Crystal & Theory & Remark & Result \\
\hline
gas-phase reaction [Ti(OH)4]2 → 2 Ti(OH)4 & r2SCAN-D4//PBE0-D3(BJ) & not checked against measurements & heat of dissociation at 298 K 83.5 kJ mol⁻¹ \\
gas-phase reaction [Mg(NCO)2]2 → 2 Mg(NCO)2 & r2SCAN-D4//PBE0-D3(BJ) & not checked against measurements & heat of dissociation at 298 K 208.4 kJ mol⁻¹ \\
gas-phase reaction W2O4Cl4 → 2 WO2Cl2 & CCSD(T)//PBE0-D3(BJ) & not checked against measurements & 298 K dissociation enthalpy 48.0 kJ mol⁻¹ \\
gas-phase reaction [NbEt5]2 → 2 NbEt5 & ωB97M(2)//PBE0-D3(BJ) & not checked against measurements; the dimer is a loose pair & heat of dissociation at 298 K 22.8 kJ mol⁻¹ \\
gas-phase reaction [SnBr4]2 → 2 SnBr4 & ωB97M-V//PBE0-D3(BJ) & the dimer is a loose pair & heat of dissociation at 298 K 15.9 kJ mol⁻¹; ΔGr at 298 K and 1 bar -27 kJ mol⁻¹; ΔGr at 500 K and 1 bar -61 kJ mol⁻¹; ΔGr at 700 K and 1 bar -96 kJ mol⁻¹ \\
gas-phase reaction Hf2I8 → 2 HfI4 & ωB97M(2)//PBE0-D3(BJ) & not checked against measurements & 298 K dissociation enthalpy 32.9 kJ mol⁻¹ \\
gas-phase reaction [Ga(NEt2)3]2 → 2 Ga(NEt2)3 & ωB97M-V//PBE0-D3(BJ) & not checked against measurements & heat of dissociation at 298 K 159.9 kJ mol⁻¹; ΔGr at 298 K and 1 bar 80 kJ mol⁻¹; ΔGr at 500 K and 1 bar 29 kJ mol⁻¹; ΔGr at 700 K and 1 bar -18 kJ mol⁻¹ \\
gas-phase reaction [InCl2(OMe)]2 → 2 InCl2(OMe) & PBE0-D3(BJ) & not checked against measurements & heat of dissociation at 298 K 225.9 kJ mol⁻¹; entropy of reaction at 298 K and 1 bar 208 J/(mol K) \\
gas-phase reaction [Cd(OtBu)2]2 → 2 Cd(OtBu)2 & ωB97M-V//PBE0-D3(BJ) & not checked against measurements & heat of dissociation at 298 K 173.8 kJ mol⁻¹; ΔGr at 298 K and 1 bar 112 kJ mol⁻¹; ΔGr at 500 K and 1 bar 67 kJ mol⁻¹; ΔGr at 700 K and 1 bar 22 kJ mol⁻¹ \\
gas-phase reaction [ZnCl(NH2)]2 → 2 ZnCl(NH2) & ωB97M(2)//PBE0-D3(BJ) & not checked against measurements & heat of dissociation at 298 K 166.3 kJ mol⁻¹ \\
gas-phase reaction [InMe2Et]2 → 2 InMe2Et & CCSD(T)//PBE0-D3(BJ) & - & heat of dissociation at 298 K 43.1 kJ mol⁻¹ \\
gas-phase reaction [CaBr2]2 → 2 CaBr2 & PBE0-D3(BJ) & not checked against measurements & heat of dissociation at 298 K 207.2 kJ mol⁻¹; entropy of reaction at 298 K and 1 bar 159 J/(mol K) \\
the gas-phase reaction [Ag(OH)]2 → 2 Ag(OH) & CCSD(T)//PBE0-D3(BJ) & not checked against measurements & heat of dissociation at 298 K 174.4 kJ mol⁻¹ \\
gas-phase reaction [Re(CO)5]2 → 2 Re(CO)5 & ωB97M(2)//PBE0-D3(BJ) & not checked against measurements; the dimer is a loose pair & heat of dissociation at 298 K 277.3 kJ mol⁻¹ \\
the gas-phase reaction [CuI]2 → 2 CuI & ωB97M(2)//PBE0-D3(BJ) & not checked against measurements & heat of dissociation at 298 K 247.5 kJ mol⁻¹ \\
gas-phase reaction [InMe]2 → 2 InMe & PBE0-D3(BJ) & - & heat of dissociation at 298 K 39.9 kJ mol⁻¹; entropy of reaction at 298 K and 1 bar 118 J/(mol K) \\
gas-phase reaction [Mo(OiPr)4]2 → 2 Mo(OiPr)4 & PBE0-D3(BJ) & not checked against measurements; a ground state's spin is unsure & heat of dissociation at 298 K 184.4 kJ mol⁻¹; entropy of reaction at 298 K and 1 bar 273 J/(mol K) \\
gas-phase reaction Cu2Cl2 → 2 CuCl & ωB97M-V//PBE0-D3(BJ) in PySCF & not checked against measurements & 298 K dissociation enthalpy 212.4 kJ mol⁻¹ \\
gas-phase reaction [GaMe2(NEt2)]2 → 2 GaMe2(NEt2) & r2SCAN-D4//PBE0-D3(BJ) & not checked against measurements & heat of dissociation at 298 K 183.6 kJ mol⁻¹ \\
gas-phase reaction Co2Cl4 → 2 CoCl2 & rev-vdW-DF2//PBE0-D3(BJ) & not checked against measurements; a ground state's spin is unsure & 298 K dissociation enthalpy 111.1 kJ mol⁻¹ \\
the gas-phase reaction [Zn(OMe)2]2 → 2 Zn(OMe)2 & r2SCAN-D4//PBE0-D3(BJ) & not checked against measurements & heat of dissociation at 298 K 162.2 kJ mol⁻¹ \\
the gas-phase reaction [ZnH(vinyl)]2 → 2 ZnH(vinyl) & r2SCAN-D4//PBE0-D3(BJ) & not checked against measurements & heat of dissociation at 298 K 46.0 kJ mol⁻¹ \\
gas-phase reaction [SnCl2]2 → 2 SnCl2 & ωB97M(2)//PBE0-D3(BJ) & - & heat of dissociation at 298 K 106.9 kJ mol⁻¹ \\
gas-phase reaction [SbBr3]2 → 2 SbBr3 & PBE0-D3(BJ) & not checked against measurements; the dimer is a loose pair & heat of dissociation at 298 K 31.1 kJ mol⁻¹; entropy of reaction at 298 K and 1 bar 159 J/(mol K) \\
gas-phase reaction [BCl2(SH)]2 → 2 BCl2(SH) & PBE0-D3(BJ) & not checked against measurements & heat of dissociation at 298 K 14.8 kJ mol⁻¹; entropy of reaction at 298 K and 1 bar 203 J/(mol K) \\
the gas-phase reaction [GeMe2]2 → 2 GeMe2 & r2SCAN-D4//PBE0-D3(BJ) & not checked against measurements; a structure keeps a stray imaginary mode & heat of dissociation at 298 K 177.8 kJ mol⁻¹ \\
gas-phase reaction [Zr(NH2)4]2 → 2 Zr(NH2)4 & CCSD(T)//PBE0-D3(BJ) & not checked against measurements & heat of dissociation at 298 K 174.7 kJ mol⁻¹ \\
gas-phase reaction [Ga(NEtMe)]2 → 2 Ga(NEtMe) & CCSD(T)//PBE0-D3(BJ) & not checked against measurements & heat of dissociation at 298 K 92.6 kJ mol⁻¹ \\
gas-phase reaction [W(OH)5]2 → 2 W(OH)5 & ωB97M(2)//PBE0-D3(BJ) & not checked against measurements; a ground state's spin is unsure & heat of dissociation at 298 K 116.6 kJ mol⁻¹ \\
the gas-phase reaction Hf2F8 → 2 HfF4 & ωB97M-V//PBE0-D3(BJ) & not checked against measurements & 298 K dissociation enthalpy 100.7 kJ mol⁻¹ \\
the gas-phase reaction [Mg(OH)2]2 → 2 Mg(OH)2 & r2SCAN-D4//PBE0-D3(BJ) & not checked against measurements & heat of dissociation at 298 K 290.7 kJ mol⁻¹ \\
gas-phase reaction [Mo(NH2)4]2 → 2 Mo(NH2)4 & ωB97M-V//PBE0-D3(BJ) & not checked against measurements; the functionals disagree widely; spin-contaminated & heat of dissociation at 298 K 168.5 kJ mol⁻¹; ΔGr at 298 K and 1 bar 104 kJ mol⁻¹; ΔGr at 500 K and 1 bar 60 kJ mol⁻¹; ΔGr at 700 K and 1 bar 18 kJ mol⁻¹ \\